Computed values

NiCu(001) surface (space group I4_1/amd, #141), slab thickness = 15.7 Å by PBEsol → N(E) within ~0.2 eV of E_F 1.339 states/eV per atom, near-E_F spin polarization -50.68 %, maximum atom-resolved spin moment 0.424 μ_B
Sc5Si3 (space group I4/mcm), (101) surface, 7.1 Å film by r2SCAN+rVV10 → N(E) within ~0.2 eV of E_F 0.964 states/eV per atom
Y3RhPd2InSn2(110) surface (space group Amm2, #38), slab thickness = 7.1 Å by vdW-DF3-opt2 → N(E) within ~0.2 eV of E_F 0.555 states/eV per atom
Pd5Cu4(110) surface (space group I4/mmm, #139), slab thickness = 22.7 Å by HSE06 → N(E) within ~0.2 eV of E_F 0.379 states/eV per atom
TaNb5W2(100) surface (space group I4/mmm, #139), slab thickness = 4.6 Å by HISS → N(E) within ~0.2 eV of E_F 1.112 states/eV per atom
Zr3Fe2Ir(110) surface (space group P4/mmm, #123), slab thickness = 9.0 Å by r2SCAN → N(E) within ~0.2 eV of E_F 0.807 states/eV per atom, near-E_F spin polarization -42.36 %, maximum atom-resolved spin moment 2.525 μ_B
AgNiO2 (silver nickelate), (001)-cut slab, thickness: approx. 7 Å, indexing: ordered cell, substitution: Cu for outermost Ag by HSE06 → N(E) within ~0.2 eV of E_F 0.157 states/eV per atom, near-E_F spin polarization 100 %, maximum atom-resolved spin moment 1.351 μ_B
HfMoO4(100) surface (space group Cmmm, #65), slab thickness = 10.0 Å by r2SCAN+rVV10 → N(E) within ~0.2 eV of E_F 0.323 states/eV per atom, near-E_F spin polarization 99.97 %, maximum atom-resolved spin moment 1.488 μ_B
YScCS (space group R3m), (11-20) surface, 8.9 Å film by PBEsol → N(E) within ~0.2 eV of E_F 0.247 states/eV per atom
Ag3Zn3Ga2(010) surface (space group C2/m, #12), slab thickness = 5.1 Å by r2SCAN → N(E) within ~0.2 eV of E_F 0.299 states/eV per atom
CuGeAsS (space group R3m) by r2SCAN → N(E) within ~0.2 eV of E_F 0.050 states/eV per atom
NbPtS2Se2 (space group Pm, #6), 2D slab, N = 3 layers by optB88-vdW → N(E) within ~0.2 eV of E_F 0.544 states/eV per atom
Heusler TiPd2Sn(110) surface (space group Fm-3m, #225), slab thickness = 4.5 Å by r2SCAN → N(E) within ~0.2 eV of E_F 0.892 states/eV per atom
AuSn3Sb(100) surface (space group P2_1/c, #14), slab thickness = 9.6 Å by PBEsol → N(E) within ~0.2 eV of E_F 0.498 states/eV per atom
Cr2B (space group Fddd), (010) surface, 3.6 Å film by PBEsol → N(E) within ~0.2 eV of E_F 0.997 states/eV per atom
HfWSi2C4(11-20) surface (space group P3m1, #156), slab thickness = 4.8 Å by r2SCAN+SOC → N(E) within ~0.2 eV of E_F 0.251 states/eV per atom